Computed values

Al$_{3}$Zn (P$\bar{6}$m2, hexagonal) by BEEF-vdW => ρλ perpendicular to the c-axis 5.902 10⁻¹⁶ Ω m², ρλ along the c-axis 5.681 10⁻¹⁶ Ω m²
HfSc$_{2}$Zn (P4/mmm, tetragonal), in the MgSc$_{2}$Hf lattice by r2SCAN => ρλ perpendicular to the c-axis 12.19 10⁻¹⁶ Ω m²
SnZnTi$_{2}$ (P4/mmm, tetragonal), in the Ti$_{2}$ZnAl lattice by PBEsol => ρλ perpendicular to the c-axis 7.878 10⁻¹⁶ Ω m², ρλ along the c-axis 20.94 10⁻¹⁶ Ω m²
AlAu$_{2}$In (P4/mmm, tetragonal) by PBEsol => ρλ perpendicular to the c-axis 8.251 10⁻¹⁶ Ω m², ρλ along the c-axis 6.961 10⁻¹⁶ Ω m²